DFT (PBE) gives a nanosheet of YCI a work function of 4.41 eV. DFT (PBE) predicts that a nanosheet of HfSe₂ (hafnium diselenide) (lattice fixed to that of NbSe₂) has a work function of 5.05 eV. DFT (PBEsol) gives a nanosheet of HfSeTe (under an in-plane biaxial strain of +1.2%) a work function of 4.78 eV. HSE06 hybrid DFT predicts that a nanosheet of MoSnSSe₃ (remark: doubtful: this k-mesh is coarse for a metal) has a work function of 5.40 eV.